crystal	space group	system	theory	electron affinity [eV]
MgV2O4(101) slab	I41/a	half a plane of V termination above Mg, from the bulk band edges	HSE06 hybrid DFT	1.4
PdGeF6(10-11) slab	R-3	half a plane of Pd termination above F, from the bulk band edges	HSE06 hybrid DFT	6.3
ordered Mg0.125Zn0.875O(21-30) slab	P3m1	Zn2O2 termination above Zn2O2 and Zn2O2, from the bulk band edges	r2SCAN meta-GGA	4.8
LiSr2ReN4(10-2) slab	P21/m	SrN (out of Sr2N) termination above Sr (out of Sr2N) and N, from the bulk band edges	r2SCAN meta-GGA	0.8